DFT results

scalar-relativistic r²SCAN run on single gas-phase pair of neutral Al and Re atoms, lowest electronic state found, relative to the separated-atom limit (remark: not checked against measurements; lacks spin-orbit coupling, which matters here) finished: energy relative to the separated atoms at R = 0.9 Å = 178.0 eV, energy relative to the separated atoms at R = 1 Å = 113.4 eV, energy relative to the separated atoms at R = 1.1 Å = 72.63 eV, energy relative to the separated atoms at R = 1.2 Å = 46.63 eV, energy relative to the separated atoms at R = 1.3 Å = 30.38 eV, energy relative to the separated atoms at R = 1.4 Å = 19.48 eV
HSE06-D3(BJ)//r²SCAN+rVV10 run on Si(100)-(2×1), with one H on each dimer atom, reaction SnCl4 → SnCl3* + Cl*, 1.18 nm² cell (remark: not checked against measurements) finished: ΔE_rxn (separated reactants → adsorbed products) = -1.13 eV
HSE06 hybrid DFT run on 3C-GaP, (V_{P} + V_{Ga}) complex, most favourable atomic arrangement for each defect charge (remark: not checked against measurements) finished: thermodynamic transition level ε(0/-2) relative to the valence band maximum at a hydrostatic volumetric strain of -1.5% = 0.932 eV, thermodynamic transition level ε(0/-2) relative to the valence band maximum at a hydrostatic volumetric strain of +1.5% = 1.118 eV, charge transition level ε(0/-2) relative to the VBM at -2% biaxial strain in the (001) plane, most favorable defect orientation = 0.740 eV, charge transition level ε(0/-2) relative to the VBM at +2% biaxial strain in the (001) plane, most favorable defect orientation = 1.000 eV, defect level E(0/-2) − E_v in the most stable orientation, uniaxially stressed along [110] to -1% strain = 0.901 eV, defect level E(0/-2) − E_v in the most stable orientation, uniaxially stressed along [110] to +1% strain = 1.029 eV
r²SCAN+rVV10 run on Pca2₁ ZrO2 with 6.25% Ce on the cation sites, uniform cation-plane-crossing switching path through Pbcm (oxygen crosses), (001) film, ε_biax = -2%, one quasirandom Zr30Ce2O64 cell finished: mean anion displacement between the two polarization states, relative to the cations = 0.709 Å, mean effective charge of an anion over its switching displacement = -1.97 e
r²SCAN+rVV10 run on wurtzite-type AlN with lanthanum substituted on 16.7% of the cation sites, film orientation (0001), -3% biaxial strain, single quasi-random Al40La8N48 supercell, mono-domain (remark: not checked against measurements) finished: elastic tensor component C11 = 316 GPa, elastic tensor component C12 = 168 GPa, elastic tensor component C13 = 113 GPa, elastic tensor component C33 = 354 GPa, elastic tensor component C44 = 70 GPa
RPBE ΔSCF on r²SCAN+rVV10 geometries run on (111)-oriented CoSi2 with a bare surface ending in the atomic planes Si, Co, Si, F atom (in F4Mo; bonded to Mo; one of 3 alike) of reacted MoF6 (split into F4Mo (on Co and Si) and 2 × F (on Si)), surface coverage 0.91 nm⁻² (remark: its lab check passed, but had no case like this; other products may be lower) finished: F 1s binding energy (referenced to the Fermi level, calibrated to one measured line) = 684.31 eV
HSE06 hybrid DFT run on wz-GaN:Mg,Nb with 16.7% Mg and 8.33% Nb as percentages of all cation sites, stress-free, Ga36Mg8Nb4N48 SQS supercell, one configuration, monodomain (remark: not checked against measurements) finished: elastic tensor component C11 = 310 GPa, elastic tensor component C12 = 125 GPa, elastic tensor component C13 = 100 GPa, elastic tensor component C33 = 309 GPa, elastic tensor component C44 = 85 GPa
BEEF-vdW on rev-vdW-DF2 geometries run on bare (110)-oriented tungsten surface, ordered monolayer of the thiol C4H10S (R-SH → RS* + ½ H2, R = butyl), packing density 4.72 molecules/nm², 1 per supercell (remark: this kind of calculation missed its lab check; such changes were mostly too negative) finished: ΔWF upon coating = -1.89 eV